Computed values

| Crystal | Symmetry | System | Method | Remark | Result |
|---|---|---|---|---|---|
| the reaction Ir(EtCp)(cod)(g) + 1/2 Si2Cl6(g) + 4 H2(g) → IrSi(s) + cyclo[C(CHCH3)CHCHCHCH](g) + 2 C2H4(g) + C2H2(g) + 2 CH4(g) + 3 HCl(g) | - | cod: 1,5-cyclooctadiene | ωB97M(2) with measured sublimation enthalpies and rev-vdW-DF2's formation energy of the solid | the same calculation in ωB97M-V missed its lab check | ΔH(298 K) of reaction 3.89 eV |
| amorphous HfO2/amorphous Al2O3 heterostructure | - | O atom (bonded to 2 Al at 1.85 to 2.04 Å and 1 Hf at 2.19 Å; 2.3 Å from the defect's centre; 1.2 Å into the amorphous Al2O3 from the interface) at an O vacancy (charge +2; 0.5 Å into the amorphous Al2O3 from the interface) in a stack | PBEsol ΔSCF on HSE06 geometries | atoms' shifts narrowly missed their lab check; one small model of the interface; includes a wider rearrangement of the stack; the band offset between the layers probably has the wrong sign | O 1s BE shift (reference: mean peak position inside the amorphous HfO2, defect absent) 1.67 eV; O 1s initial-state shift with respect to the average binding energy in the interior of the amorphous HfO2 without the defect 1.39 eV; O 1s binding energy shift arising from final-state effects, relative to the average line inside the amorphous HfO2 in the absence of the defect 0.28 eV |
| β-Si3N4 | P63/m | As on Si's site, net spin 0 μB at charge -1 and 1 μB at charge -2 | HISS | it has rearranged away from the named sites; one charge is never the lowest (negative U); the carrier changes its orbital on the way; such barriers missed their lab check, and real ones can be far lower | ΔE_b for e⁻ capture (Marcus), initial charge state -1 0.08 eV; ΔE_b for h⁺ capture (Marcus), initial charge state -2 2.07 eV |
| vitreous SiO2 | - | one Kr atom, at one cell's lowest site, centred 3.26 Å from the nearest atom of the undisturbed glass, closest contact Kr to O 3.30 Å, at rest | r2SCAN+rVV10 | a learned potential made the glass | largest harmonic wavenumber of the guest species with the host immobilized 60 cm⁻¹; 2nd highest guest harmonic frequency in the frozen-host approximation 50 cm⁻¹; 3rd highest harmonic frequency of the guest (host atoms fixed) 30 cm⁻¹ |
| V_O in an a-Al2O3 stack with W(110) electrodes on both sides and 6.2 excess O/nm² | - | 7.9 Å from the electrode's outer plane at interface 2, in the amorphous Al2O3, at a site bonded to 3 Al, 8.8×10¹³ per cm² | LAK | one site in one model; includes a wider rearrangement of the stack; a lone defect's would differ; not checked against measurements | defect formation energy at the electrode Fermi level, referenced to O2 molecules 5.69 eV; energy change on transferring O from this site to an interstitial site within the gate metal (negative if favorable) 6.47 eV; O transfer energy from this site to the nearer interface (negative = favourable) 1.71 eV |
| N vacancy in a stack of orthorhombic Hf0.5Zr0.5O2 between TiN(111) electrodes with 5.6 more O per nm² | - | 3.5 Å inside the electrode from interface 1, at a site bonded to 6 Ti, 6.3×10¹³ per cm² | HSE06 hybrid DFT | one site in one model; run without spin; only its sign was checked against measurements | shift of the metal/oxide barrier for electrons (positive toward higher effective work function) -0.03 eV |
| gaseous Hf(NO3)4 | - | from the crystal with space group P21/c, 4 formula units per primitive cell, hypothetical packing copied from the Ti analogue | rev-vdW-DF2 | - | permanent electric dipole moment (μ) 0.00 D; harmonic wavenumber of the lowest-frequency vibrational mode 46 cm⁻¹; mean Hf–O bond distance 2.189 Å |
| a-InGaZnO (In:Ga:Zn = 3:1:1) | - | In atom (bonded to 5 O; 3.57 Å from the defect) at interstitial H (charge -1; as a hydroxyl; nearest metals In at 2.4 Å, In at 2.5 Å, In at 2.9 Å, Ga at 2.9 Å and Ga at 3.3 Å) | HSE06 on r2SCAN geometries | such values missed their lab check, which had only other elements; a learned potential made the glass; metals trap two of the electrons, and in HSE06 such forms are almost never as stable as charge +1 | ¹¹⁵In C_Q 159 MHz |
| the aqueous reaction HCl + Ge(OH)3(SGeH3) → GeCl(OH)3 + SH(GeH3) | - | undissociated molecules at 1 mol/L in pure water, no explicit solvent | LC-ωPBE-D3(BJ)/SMD//B3LYP-D4 | checked against only a few measurements | free-energy change ΔG from reactants to products at 25 °C -20.9 kJ/mol |
| Al–Cs pair (neutral atoms, isolated) | - | lowest electronic state found, relative to the separate atoms | scalar-relativistic r2SCAN | not checked against measurements | interaction energy ΔE_int at 0.25 Å 7567.2 eV; interaction energy ΔE_int at 0.3 Å 5045.4 eV; interaction energy ΔE_int at 0.35 Å 3478.4 eV; interaction energy ΔE_int at 0.4 Å 2449.5 eV; interaction energy ΔE_int at 0.45 Å 1776.5 eV; interaction energy ΔE_int at 0.5 Å 1326.0 eV |
| interstitial N at the coincidence interface of B20 CoSi(001) with N-terminated TiN(111) | - | one solute atom per 1.15 nm², matched at 6:15 surface cells, rotated by 0°, TiN strained by 1.5% and -2.4% | RPBE | the same calculation in r2SCAN missed its lab check; an idealized interface, with no sites tried inside the TiN; the host has moments that may be an artifact; the interface was relaxed in a higher electronic state | solute-induced change in the work of separation per solute atom in the Rice-Wang model, solute on the CoSi side after fracture (negative = embrittling) 0.03 eV |
| N2 on B-precovered Mo(110) (23.2 B/nm²) | - | 1.12 nm² cell | RPBE//rev-vdW-DF2 | the same calculation in rev-vdW-DF2 missed its lab check on clean surfaces | binding energy to the surface (negative if bound) 0.67 eV; change in adsorbate binding energy from the clean surface (positive = weakened, negative = strengthened) 1.45 eV |